DFT results

RPBE on rescaled rev-vdW-DF2 geometries predicts that atomic carbon on Pd(111) (carbon coverage of 1.7 nm⁻², most stable position) (remark: the same calculation in rev-vdW-DF2 missed its lab check on pure metals) has a formation energy of adsorbed carbon from CH$_{4}$(g) with 2 H$_{2}$(g) as byproduct (negative means exothermic) of 2.11 eV.

RPBE on rescaled rev-vdW-DF2 geometries predicts that atomic silicon adsorbed on the Al–Sc-terminated (111) surface of Al$_{3}$Sc (silicon coverage of 1.1 nm⁻², most stable position) (remark: the same calculation in rev-vdW-DF2 missed its lab check on pure metals) has an adsorption energy (Si taken from solid Si, negative if exothermic) of -0.35 eV.

RPBE//r2SCAN+rVV10 gives the reaction GaCl(g) → GaCl* (adsorption of a growth species) on (001)-oriented InP (2×2 surface, H-covered) (one H on each dimer, 1.39 nm² cell) (remark: not checked against measurements) an adsorption energy (negative if bound) of -0.20 eV.

ωB97M-V//r2SCAN+rVV10 predicts that AlMe3 adsorbed on amorphous Si2N2O with 1.7 NH2, 3.4 OH and 3.4 NH per nm² (coverage 0.85 per nm², intact) (remark: not checked against measurements; one small patch, and a learned potential made the glass; the surface is metastable, as it has a lower form) has an adsorption energy relative to ½ Al2Me6 of -0.89 eV.

r2SCAN+rVV10 predicts that AlMe2Cl adsorbed on GaN(10-10), with one F on each top Ga and one H on each top N (molecular adsorption, coverage 1.01 nm⁻²) (remark: not checked against measurements; at best metastable, as a reacted form is lower in r2SCAN+rVV10) has an adsorption energy relative to ½ [AlMe2Cl]2 of -0.69 eV.

rev-vdW-DF2 predicts that atomic fluorine adsorbed on the Al–Co-terminated (110) surface of CoAl (fluorine coverage of 1.5 nm⁻², most stable position) (remark: this method missed its lab check on pure metals) has an adsorption energy (F taken from gaseous HF minus ½ H2, negative if exothermic) of -0.91 eV.

rev-vdW-DF2 predicts that AlCl3/Ag(111), clean surface (coverage 0.87 per nm², intact) (remark: the same calculation in r2SCAN+rVV10 missed its lab check) has an adsorption energy relative to ½ Al$_{2}$Cl$_{6}$ of -0.42 eV.

r2SCAN+rVV10 gives AlMe2Cl adsorbed on fluorinated anatase TiO2(101), with 5.2 terminal F and 5.2 bridging F per nm² (molecular adsorption, coverage 0.86 nm⁻²) (remark: not checked against measurements; a bond of the surface opens) an adsorption energy relative to ½ [AlMe2Cl]2 of -0.14 eV.

BEEF-vdW on rescaled rev-vdW-DF2 geometries predicts that atomic silicon on Ta(110) (silicon coverage of 1.6 nm⁻², most stable position) (remark: the same calculation in rev-vdW-DF2 missed its lab check on pure metals) has an adsorption energy (Si taken from solid Si, negative if exothermic) of -0.64 eV.

HSE06-D3(BJ) on r2SCAN+rVV10 geometries predicts that one Xe atom on free-standing monolayer h-BN with a ten-atom hole (two fused rings) whose 8 rim atoms each carry one H (the relaxed defect's two sides differ, and one is called the upper) (remark: r2SCAN+rVV10 missed its lab check on the few such cases measured) has an adsorption energy (in its physisorption well on the upper side, negative if bound) of -0.191 eV and an adsorption energy (in its physisorption well on the way out below, negative if bound) of -0.168 eV.

RPBE-D3//r2SCAN+rVV10 predicts that BH$_{3}$ adsorbed on the hydroxylated monoclinic HfO$_{2}$ ($\bar{1}$11) surface (2.3 terminal OH/nm² and 2.3 bridging OH/nm²) (molecular adsorption, coverage 0.76 nm⁻²) (remark: not checked against measurements) has an adsorption energy relative to ½ B$_{2}$H$_{6}$ of -0.70 eV.

vdW-DF2 predicts that AlCl3 adsorbed on TiN(111), with a full layer of O in the places of the next N (coverage 1.08 per nm², intact) (remark: not checked against measurements; an idealized termination; a bond of the surface opens) has an adsorption energy relative to ½ Al$_{2}$Cl$_{6}$ of -1.40 eV.

r2SCAN+rVV10 on rescaled rev-vdW-DF2 geometries gives atomic N on the ferromagnetic Co(0001) surface (nitrogen coverage of 2.1 nm⁻², most stable position) (remark: the same calculation in rev-vdW-DF2 missed its lab check on pure metals) a N chemisorption energy (gas ref. NH$_{3}$ − 3/2 H$_{2}$, exothermic negative) of 0.85 eV.

BEEF-vdW on rescaled rev-vdW-DF2 geometries gives atomic H on the Si-terminated tetragonal WSi2(112) surface (hydrogen coverage of 1.2 nm⁻², most stable position) (remark: the same calculation in rev-vdW-DF2 missed its lab check on pure metals) a hydrogen adsorption energy E$_{ads}$ referenced to gas-phase 1/2 H$_{2}$ (negative values are exothermic) of -0.58 eV.

ωB97M-V//r2SCAN+rVV10 predicts that the reaction GaCH3(g) → GaCH3* (adsorption of a growth species) on bare AlAs(110) (1.36 nm² supercell) (remark: not checked against measurements) has an adsorption energy E$_{ad}$ (more negative means stronger binding) of -1.66 eV.

rev-vdW-DF2//r2SCAN+rVV10 gives AlMe2Cl adsorbed on α-quartz SiO2(10-10) with 7.6 vicinal silanols per nm² (molecular adsorption, coverage 0.76 nm⁻²) (remark: the same calculation in r2SCAN+rVV10 missed its lab check) an adsorption energy relative to ½ [AlMe2Cl]2 of -0.59 eV.

RPBE//r2SCAN+rVV10 predicts that the reaction GaCl(g) → GaCl* (adsorption of a growth species) on bare InN(11$\bar{2}$0) (1.40 nm² supercell) (remark: not checked against measurements) has an adsorption energy E$_{ad}$ (more negative means stronger binding) of -1.24 eV.

rev-vdW-DF2//r2SCAN+rVV10 gives the reaction As4(g) → As4* (adsorption of a growth species) on H-covered GaP(001)-2×2 (one H on each dimer, 1.18 nm² cell) (remark: not checked against measurements) an adsorption energy (negative if bound) of -0.52 eV.

rev-vdW-DF2 on r2SCAN+rVV10 geometries predicts that one Ne atom on free-standing monolayer h-BN with a triangular nine-atom hole (six B and three N) whose 9 rim atoms each carry one H (remark: r2SCAN+rVV10 missed its lab check on the few such cases measured) has a physisorption energy (negative if bound) of -0.052 eV.

r2SCAN+rVV10 gives AlMe3 adsorbed on bare Rh(111) (molecular adsorption, coverage 1.01 nm⁻²) (remark: this method missed its lab check) an adsorption energy relative to ½ Al2Me6 of -2.06 eV.

r2SCAN+rVV10 on rescaled rev-vdW-DF2 geometries gives atomic P on the Si-terminated C54-TiSi2(111) surface (axes a < b < c, 1.5 P atoms/nm², most stable site) (remark: the same calculation in rev-vdW-DF2 missed its lab check on pure metals; the clean surface is partly reconstructed) a P chemisorption energy (gas ref. PH$_{3}$ − 3/2 H$_{2}$, exothermic negative) of -0.76 eV.

rev-vdW-DF2 predicts that atomic B on the Si-terminated tetragonal MoSi2(112) surface (boron coverage of 1.2 nm⁻², most stable position) (remark: this method missed its lab check on pure metals) has a B chemisorption energy (gas ref. BH$_{3}$ − 3/2 H$_{2}$, exothermic negative) of 0.13 eV.

vdW-DF2 gives AlMe2Cl adsorbed on the bare RuAl(110) surface (molecular adsorption, coverage 1.00 nm⁻²) (remark: the same calculation in r2SCAN+rVV10 missed its lab check; at best metastable, as a reacted form is lower in r2SCAN+rVV10) an adsorption energy relative to ½ [AlMe2Cl]2 of -0.51 eV.

r2SCAN+rVV10 gives AlMe2Cl adsorbed on AlN(0001), with NH2 on three in four of the top Al atoms and NH3 on the rest (molecular adsorption, coverage 1.00 nm⁻²) (remark: not checked against measurements; the slab has an unscreened polarization field) an adsorption energy relative to ½ [AlMe2Cl]2 of -0.69 eV.